Calculated properties

rutile TiO2; MS1; energy relative to the Pbcn structure -6.47 meV/atom
CSe2 in P-3m1, #164; MS0 (remark: doubtful: it includes the strain energy of another functional's geometry); energy relative to the Pbcn structure 775.1 meV/atom
fluorite-type SnO2; rigid-ion Morse (force field); energy relative to the Pbcn structure 290.0 meV/atom
CO2 in Fm-3m, #225; r2SCAN meta-GGA (remark: doubtful: it includes the strain energy of another functional's geometry); energy relative to the Pbcn structure 3877 meV/atom
anatase-type ZrO2 in I41/amd; r2SCAN meta-GGA; energy relative to the Pbcn structure 6.59 meV/atom